Cu2AlBS4 (space group C2)
functional: DFT-r2SCAN
mean atomic volume: 16 Å^3/atom

tetragonal SnS3 (space group P4/nmm)
functional: r2SCAN-L
mean atomic volume: 22 Å^3/atom

Sn2BiInSe2S3 (space group Cm)
functional: DFT-PBEsol
mean atomic volume: 26 Å^3/atom

rhombohedral CaSiF6 (space group R-3), under uniaxial strain of +2% in the [0001] direction
functional: DFT-PBEsol
remark: doubtful: the pseudopotential, basis or grid may have caused an error
mean atomic volume: 14 Å^3/atom

cubic NbPt7 (space group Fm-3m)
functional: DFT-PBEsol
mean atomic volume: 15 Å^3/atom

orthorhombic Ti3ZrC3 (space group Cmcm)
functional: DFT-HSE06
mean atomic volume: 12 Å^3/atom

trigonal ordered GaP0.5As0.375Sb0.125 (space group P3m1), under uniaxial strain of -1% in the [11-20] direction
functional: PET-OMAD-S (machine-learned potential)
mean atomic volume: 22 Å^3/atom

tetragonal Sc2IrCo (space group P4/mmm), ordered, space group P4/mmm, 67% unlike pairs
functional: PET-OMat-S (machine-learned potential)
mean atomic volume: 16 Å^3/atom

rhombohedral V2WRe2 (space group R-3m)
functional: r2SCAN+rVV10
mean atomic volume: 14 Å^3/atom

trigonal NaAlS2 (space group P-3m1)
functional: DFT-PBEsol
mean atomic volume: 18 Å^3/atom

monoclinic TiMo3N4 (space group P2/m), +3% (001) biaxial strain
functional: PET-MAD-S 1.6 (machine-learned potential)
mean atomic volume: 10 Å^3/atom

tetragonal YIn2As3 (space group I4/mmm)
functional: DFT-PBEsol
mean atomic volume: 23 Å^3/atom

RbAlBiH (space group P3m1)
functional: DFT-HSE06
mean atomic volume: 28 Å^3/atom

MgZrGa6 (space group C2/m), P4/mmm order
functional: PET-OMAD-S (machine-learned potential)
mean atomic volume: 17 Å^3/atom

Rh6Pt (space group C2/m), +1.6% uniaxial strain along [010]
functional: PET-OMat-S (machine-learned potential)
mean atomic volume: 14 Å^3/atom

monoclinic Sr2CaI6 (space group C2/m)
functional: r2SCAN+D3(BJ)
mean atomic volume: 44 Å^3/atom